Q: What does vdW-DF-cx give for MgSn3Zn2O6 (P3m1)?
A: The formation energy per atom is -1.47 eV/atom.